Calculated properties

CaFe₃Ti₄O₁₂ (No. 204), element: Fe; a learned potential, harmonic, on a structure that the potential relaxed and DFT didn't; lowest zone-center optical phonon frequency (MLIP, imaginary shown as negative) -45 cm-1; highest Γ-point phonon frequency without LO-TO splitting (machine-learning potential) 758 cm-1; phonon ω_min over cell-doubling q (ML potential, < 0 if imaginary) -85 cm-1; frequency of the most unstable phonon mode with a machine-learned interatomic potential (negative, or 0 if all modes are stable) -85 cm-1; phonon ω_max (MLIP) 799 cm-1
Cs₂Rh₃Se₄ (No. 69); a learned potential, harmonic, on a structure that the potential relaxed and DFT didn't; lowest zone-center optical phonon frequency (MLIP, imaginary shown as negative) -82 cm-1; highest Γ-point phonon frequency without LO-TO splitting (machine-learning potential) 253 cm-1; phonon ω_min over cell-doubling q (ML potential, < 0 if imaginary) -82 cm-1; frequency of the most unstable phonon mode with a machine-learned interatomic potential (negative, or 0 if all modes are stable) -82 cm-1; phonon ω_max (MLIP) 256 cm-1